First-principles data

We ran DFT-r2SCAN on the (10-10) surface of Zr3Rh2AuAl3 in P-62m (6.3-Å-thick slab) and found that its work function is 3.9 eV.